Simulation summary

We ran r2SCAN+rVV10 on one Kr atom in amorphous H12Si108 (a-Si:H, 10 at.% H) (at one cell's bottleneck, in a ring of 8 Si atoms, centred 2.17 Å from the nearest atom of the undisturbed glass, closest contact Kr to Si 2.82 Å) (remark: a learned potential made the glass; bonds of the glass change; a lower path may be missing) and found that its jump length across the barrier is 3.5 Å, its maximum host-atom displacement between the endpoints of the migration step is 0.4 Å, its ΔE‡ for that one hop from the shallower to the deeper site (coarser settings) is 1.10 eV and its migration energy E_m for that individual jump from its deeper side, computed with coarser settings is 2.28 eV.